DFT results

compound & space group & case & method & remark & result \\
\hline
Cu$_{2}$BiTbO$_{2}$S$_{2}$ & #99 & - & HSE06 & 4f moments left out & magnetic moment 0.00 μB/atom \\
8H-ZnS & P63mc & (21-30) surface & r2SCAN & - & surface energy 0.62 J/m2 \\
SnCaSe$_{2}$ & #74 & - & r2SCAN+rVV10 & - & shear modulus 31 GPa; Young's modulus 77 GPa \\
Sc3GaO6 & R-3 & - & HSE06 & - & theoretical least direct gap 6.38 eV; theoretical band gap with spin-orbit coupling 6.27 eV; density 4.40 g/cm³; energy above competing phases 13 meV/atom \\
In$_{2}$Cu$_{6}$Sc$_{2}$Ba$_{3}$O$_{5}$ & #25 & - & PBEsol & - & magnetic moment 0.00 μB/atom \\
TaSi2N4 & P63/mmc & - & r2SCAN & - & volume 10.8 Å³/atom \\
Zn2SiS4 & I-42m & neutral Zn vacancy & r2SCAN & - & change of the net moment by a vacancy 2 μB \\
BaLaHfTaO4N2 & Cmc21 & - & r2SCAN+rVV10 & - & volume 14.5 Å³/atom \\
Zr$_{11}$ScN$_{16}$ & #6 & - & r2SCAN & - & shear modulus 93 GPa; Young's modulus 242 GPa \\
Au$_{11}$Pt$_{4}$Ba$_{3}$ & #189 & - & r2SCAN & - & magnetic moment 0.00 μB/atom \\
(20$\bar{1}$) OsRu$_{2}$Zr$_{3}$B$_{3}$ surface & #10 & - & r2SCAN & - & surface energy 2.86 J/m2 \\
NbIn$_{17}$Sb$_{6}$S$_{36}$ & #6 & - & HSEsol & - & largest atomic moment 1.06 μB; magnetisation 0.02 T \\
Sn$_{2}$Rh$_{3}$Sc & #183 & - & r2SCAN & - & volume 19.1 Å³/atom \\
Os$_{2}$ZrHo$_{2}$Si$_{3}$ & #63 & - & r2SCAN & - & density 10.10 g/cm³; energy above competing phases 42 meV/atom; states at Fermi level 0.48 per eV per atom \\
(103) Sc$_{3}$C$_{2}$ surface & #70 & - & PBEsol & - & work function 3.44 eV \\
NbSbO$_{5}$ & #9 & - & HSE06 & - & magnetic moment 0.00 μB/atom \\
sinhalite (AlMgBO$_{4}$) & - & - & r2SCAN (on a learned potential's structures, which DFT didn't relax again where its forces were small, with any size correction from that potential's own relaxations) & - & migration barrier for interstitial Cu along the easiest path 0.56 eV \\
RuCd$_{2}$Cl$_{6}$ & #12 & - & r2SCAN+rVV10 & - & density 4.32 g/cm³; energy above competing phases 29 meV/atom; cohesive energy 3.06 eV/atom \\
Cu$_{2}$Si$_{2}$O$_{5}$ & #4 & - & r2SCAN & - & magnetic moment 0.00 μB/atom \\
(010) alpha-LaB$_{3}$O$_{6}$ surface & - & - & r2SCAN & - & surface energy 0.62 J/m2 \\
Sc$_{2}$GdK$_{3}$O$_{6}$ & #12 & - & PBEsol, at the ground state's structure & - & estimated depth of Ce³⁺'s 5d level below the conduction band 0.38 eV \\
Sc$_{2}$TeS$_{2}$ & #70 & - & r2SCAN, harmonic & - & lowest optical phonon at Γ (negative if imaginary) by r2SCAN 54 cm⁻¹; highest phonon at Γ without the LO shift by r2SCAN 357 cm⁻¹; lowest phonon among the waves that double the cell (negative if imaginary) by r2SCAN 35 cm⁻¹; most imaginary phonon (negative, or 0 if there is none) by r2SCAN 0 cm⁻¹; top of the phonon spectrum by r2SCAN 373 cm⁻¹; mean phonon frequency by r2SCAN 190 cm⁻¹ \\
MnCa$_{2}$N$_{2}$ & #12 & - & r2SCAN & - & magnetic moment 0.00 μB/atom \\
Ba38O39 & I4/m & - & HSE06 & - & theoretical band gap 0.00 eV \\